[PBEsol] α-cristobalite SiO2(101) with 4.9 single silanols per nm², band of the torsion of OH bonded to Si (the 3rd highest in wavenumber of 3 such; one mode per cell) at the reacting site after the step O-Mo(NMe2)3* → O-MoH(NMe2)2* + MeN=CH2 (earlier: Mo(NMe2)4 binds at O-H and loses NMe2 as HNMe2), 1.6 nm² cell (remark: not checked against measurements; the product may have lower forms; rough, from few k-points): infrared band strength per cell, summed over the two in-plane axes = 68 km/mol